Simulation summary

The ligand transfer Cl* + Hacac → acac* + HCl, which hands acac to a top Cu atom (originally bonded to 3 Cl) on (110) surface of CuCl (1.60 nm² cell) was studied in r2SCAN+rVV10 (remark: the whole slab distorted, so it may not be the real surface), where its O-Cu distance at the transition state (a bond that the reaction forms) equals 2.23 Å, its H-Cl distance at the transition state (a bond that the reaction forms) equals 1.31 Å, its H-O distance at the transition state (a bond that the reaction breaks) equals 2.17 Å, its Cl-Cu distance at the transition state (a bond that the reaction breaks, shortest of 3) equals 2.68 Å, its Cl-Cu distance at the transition state (a bond that the reaction breaks, longest of 3) equals 4.12 Å and its lower bound on the transition state's imaginary frequency equals 203 cm-1.